DD-RSH-CAM predicts that substitutional vanadium on the Mg site in MgZn3Se4 (P-43m, No. 215) (ordered phase of the alloy) has a shortest V–Se bond length, q = +1 of 2.45 Å, a displacement of V from the lattice site in charge state +1 of 0.01 Å, a shortest V–Se bond length, q = 0 of 2.55 Å and a displacement of V from the lattice site in charge state 0 of 0.15 Å.